crystal	space group	case	functional	remark	result
In5AlSb6	P3m1	Te substituting for Sb (site 4 of 6), 1 in 18	N12	doubtful: it includes the strain energy of another functional's geometry	substitution energy 0.13 eV
cubic ordered Nb₃Al₀.₅Ga₀.₅	Pm3̄, #200	-	LAK	-	atomic volume 18.0 Å³/atom
orthorhombic VSe₅	Cmcm, #63	2D form, number of layers: 1	r²SCAN+SOC	-	vacuum work function 4.57 eV
rhombohedral Sn₂RbCsO₃	R3̄m, #166	nitrogen substitutional on oxygen, site fraction 1/12	CAM-B3LYP	-	calculated energy gap between occupied and unoccupied states 3.271 eV; net spin magnetic moment per cell 1 Bohr magnetons; largest single-site spin moment (m_max) 0.351 Bohr magnetons